First-principles data

When adsorbed PF3 on Rh(111) is calculated with r²SCAN+rVV10//rev-vdW-DF2 (remark: the same calculation in rev-vdW-DF2 missed its lab check on binding energies; the slab's lower magnetic state isn't used), the harmonic free energy of adsorption at 10 Pa (200 °C) is -1.00 eV, the harmonic free energy of adsorption at 10 Pa (300 °C) is -0.75 eV and the harmonic free energy of adsorption at 10 Pa (400 °C) is -0.50 eV. When gaseous GeCl3(OSiH3) (name: trichloro(siloxy)germane) is calculated with ωB97M-V without VV10//ωB97X-D3(BJ), the dipole moment is 0.85 D. We ran HSE06 on a Ta interstitial defect (Ta_i) in 4H-SiC (4H polytype, charge 0, spin 1/2, about C3v symmetry, nucleus: Si with 4 C at 1.86 to 1.88 Å, 4.98 Å from the atom with the most spin, mean of 3 alike) (remark: the isotropic part lacks core polarization) and found that its isotropic ²⁹Si hyperfine coupling a is -9.68 MHz and its axial ²⁹Si hyperfine coupling b (A∥ = a + 2b) is -0.45 MHz. We ran HSE06 ΔSCF on r²SCAN geometries on an O atom (of a hydroxyl; neighbours Zn at 1.92 Å (which has 3 O), Zn at 2.04 Å (5 O); H at 0.990 Å; 0.99 Å from the defect) at an O vacancy holding two H (charge +2; as one H on metal and a hydroxyl; the missing O was bonded to 1 In, 1 Ga and 2 Zn; nearest metals Ga at 1.9 Å, Zn at 2.0 Å, Zn at 2.2 Å, In at 3.1 Å and Ga at 3.5 Å) in a-In–Ga–Zn–O with cation ratio In:Ga:Zn = 1:3:6 (remark: a learned potential made the glass; without the cell's charged background, about 0.2 eV higher per unit of positive charge) and found that its core-level O 1s binding-energy shift (relative to its element's mean in the defect-free film) is 1.00 eV. When SiH3Cl adsorbed on bare W(110) (coverage 0.88 per nm², intact) is calculated with r²SCAN+rVV10 (remark: at best metastable, as a reacted form is lower in r2SCAN+rVV10), the net Bader charge on the adsorbate is -0.77 e and the work function change on adsorption is 0.01 eV. We ran r2SCAN on a neutral Ta-site vacancy (V_Ta) in Ta2N [P-31m] (Δμ_Ta = 0 relative to the pure element) (remark: not checked against measurements) and found that its defect formation energy is 2.47 eV. When the gas-phase reaction Mo(C2Me2)(CO)5 → Mo(C2Me2)(CO)4 + CO (C2Me2: 2-butyne) is calculated with PBE0-D3(BJ) (remark: this method missed its lab check), the bond dissociation enthalpy at 298 K is 95.8 kJ/mol and the reaction entropy at 298 K and 1 bar is 147 J/(mol K). When a Ga atom (bonded to 4 O; 3.72 Å from the defect) at an O vacancy (charge +2; the missing O was bonded to 2 In, 1 Ga and 1 Zn; nearest metals Ga at 2.0 Å, In at 2.1 Å, In at 2.5 Å, Zn at 2.6 Å and Zn at 3.2 Å) in a-In–Ga–Zn–O with cation ratio In:Ga:Zn = 4:2:3 is calculated with r2SCAN (remark: not checked against measurements; a learned potential made the glass; without the cell's charged background, about 0.2 eV higher per unit of positive charge; with the core hole its sign may differ), the initial-state Ga 1s binding-energy shift (relative to its element's mean in the defect-free film) is -0.01 eV and the initial-state Ga 1s binding-energy shift (relative to the same atom without the defect) is 0.20 eV. When the gas-phase reaction ReCl(CO)5 → ReCl(CO)4 + CO is calculated with a collision-limit estimate on PBE0-D3(BJ) (remark: not checked against measurements), the log10 of an upper bound on the high-pressure rate constant in s⁻¹ (200 °C) is 4.1, the log10 of an upper bound on the high-pressure rate constant in s⁻¹ (300 °C) is 6.6 and the log10 of an upper bound on the high-pressure rate constant in s⁻¹ (400 °C) is 8.3. When O in place of N at the 180° domain wall on (10-10) in wurtzite AlN (the zigzag inversion boundary IDB*, at -2% biaxial strain across the polar axis, charge +1, one defect per 92 Å² of wall, wall moving held flat) is calculated with PBEsol on r²SCAN+rVV10 geometries (remark: not checked against measurements), the barrier for the same area of wall without the defect is 3.561 eV. We ran collision-limit rate theory on CCSD(T)//ωB97X-D3(BJ) on ScCl3 + SiF2 → Sc(SiClF2)Cl2 (insertion, gas phase) (remark: the same calculation in ωB97M-V missed its lab check on rates; no saddle was found, and the real rate may be far lower; one step's saddle wasn't found in DFT; may be far slower at low pressure; the bond is only partly broken in the product) and found that its log10 of an upper bound on the rate constant in cm³ molecule⁻¹ s⁻¹ (100 °C, high-pressure limit) is -9.5, its log10 of an upper bound on the rate constant in cm³ molecule⁻¹ s⁻¹ (200 °C, high-pressure limit) is -9.4, its log10 of an upper bound on the rate constant in cm³ molecule⁻¹ s⁻¹ (300 °C, high-pressure limit) is -9.4 and its log10 of an upper bound on the rate constant in cm³ molecule⁻¹ s⁻¹ (400 °C, high-pressure limit) is -9.4. When a single Cu impurity in carbon-doped silicon oxide (SiCOH) with 25% CH2 bridging (q = 0, ensemble mean over amorphous models, lowest-energy site in each) is calculated with PBEsol on r²SCAN geometries (remark: not checked against measurements; the glass is a bond-switching model), the solution energy (against bulk Cu) is 3.39 eV and the solution energy (against a free Cu atom) is -0.68 eV.